Simulation summary

Formula; Space group; Functional; Remark; Result
PrPmO2(O2); Cm, #8; r²SCAN shifted to the HSE06 gap; 4f levels left out; "absorption threshold for vertical transitions at α = 1 μm⁻¹ 5.50 eV; calculated optical absorption onset relative to Eg 0.25 eV; absorption threshold for vertical transitions at α = 10 μm⁻¹ 5.77 eV; α_direct at λ = 589 nm 0.00 per μm; ideal solar cell efficiency for a 0.5 μm thick absorber with direct absorption only 0.0 %"
Mg3RuRh2Ga3; P-62m, #189; DFT-r2SCAN; -; E_f -0.44 eV/atom
K3ReO4; I-42m, #121; DFT-r2SCAN; -; V/N 18.5 Å^3/atom
CaSbO2Br; P2_1/m, #11; DFT-HSE06; -; "calculated minimum vertical gap between the valence and conduction bands 4.74 eV; calculated Eg^SOC 4.16 eV; calculated SOC-corrected minimum direct gap 4.70 eV"
LiBa3OsO6; R-3c, #167; r²SCAN shifted to the HSE06 gap; -; "absorption threshold for vertical transitions at α = 1 μm⁻¹ 2.76 eV; calculated optical absorption onset relative to Eg 0.00 eV; absorption threshold for vertical transitions at α = 10 μm⁻¹ 2.87 eV; α_direct at λ = 589 nm 0.00 per μm; ideal solar cell efficiency for a 0.5 μm thick absorber with direct absorption only 5.2 %"
W2IrB2; Immm; DFT-r2SCAN; -; "orbital-resolved DOS at EF for W 5d (eV⁻¹ per W atom) 0.55; orbital-resolved DOS at EF for Ir 5d (eV⁻¹ per Ir atom) 0.48; orbital-resolved DOS at EF for B 2p (eV⁻¹ per B atom) 0.072"
CaAuGaAl; Amm2; DFT-r2SCAN; -; "EFG tensor eigenvalue Vzz for Ga 2.38 ×10²¹ V/m²; EFG asymmetry parameter η at the Ga site 0.84; magnitude of the Ga quadrupole coupling constant 9.85 MHz; frequency of the uppermost Ga NQR line 5.48 MHz; EFG tensor eigenvalue Vzz for Al 1.51 ×10²¹ V/m²; EFG asymmetry parameter η at the Al site 0.88"
K2B2Se3O10; Pnma, #62; DFT-r2SCAN; -; E_f -1.63 eV/atom